[DFT (PBEsol)] Mn4GeS8 (F-43m), (001) surface, 4.6 Å film: magnetic moment per atom = 0.45 μ_B/atom
[DFT-LDA] Co₃AuSn₂ (101̄0) (P3̄m1), film thickness 7.5 Å: magnetic moment per atom = 0.71 μ_B/atom